First-principles data

Task: estimate the HSE06 on r2SCAN geometries result for an O atom (bonded to 2 Ga and 1 Zn at 1.85 to 2.11 Å) in amorphous InGaZnO4 of low density (4.75 g/cm³) (defect-free, quenched sample 2) (remark: such values missed their lab check; a learned potential made the glass).
Answer: ¹⁷O C_Q 5.34 MHz